Simulation summary

Formula  Space group  System  Method  Computed band gap Eg [eV]  lab value
AlGa3Sb4  P-43m  -  LAK  0.67  -
monoclinic InAl5N6  Cm  biaxially strained by +2.4% in the (100) plane, cell otherwise fixed  HSE06@PBE  3.68  -
rhombohedral LiNb2AgO6  R32  under uniaxial strain of +2% in the [0001] direction  GGA-PBEsol  1.29  -
rhombohedral ZnSnO3  R32  -  DFT-LDA  0.91  ZnSnO3 (phase not stated): band gap 3.5 eV (1e+20 carriers per cm³)
hexagonal Hf3Al3C5  P63/mmc  biaxially strained by +1% in the (0001) plane, cell otherwise fixed  GGA-PBE  0.00  -
triclinic Sb4SeTe5  P1  biaxially strained by +1% in the (010) plane, cell otherwise fixed  r²SCAN  0.32  -
tetragonal HfZrTa2S8  P422  -  GGA-PBE  0.00  -
SnSb2Te4  -  2D sheet, biaxial strain ε∥ = +1%  rSCAN  0.73  -
orthorhombic Ag3CuAl8  C222  biaxial ε∥ = +0.8%, (001) plane  r²SCAN  0.00  -
anatase-type SnO2  -  -  WC  1.58  SnO2 (tetragonal, P42/mnm): band gap 3.6 eV
hexagonal AlB5N6  P-6m2  pressure: 2 GPa  HSE06@PBE  5.12  -
tetragonal Mn2Al2PbSn  P4mm  -  PW91  0.00  -
orthorhombic Li2SiO3  Cmc21  biaxial ε∥ = -3.6%, (001) plane  PBE0@PBE  8.27  -
AlTaO4  P2/c  at 5 GPa  HSE06@PBE  5.49  -
orthorhombic GeSiO4  Cmmm  under +3.38% shear between [001] and [100]  PBE+D3(BJ)  2.60  -
monoclinic HfZr2SiO8  Cm  at the lattice parameters of HfZr2TiO8  SCAN  3.91  -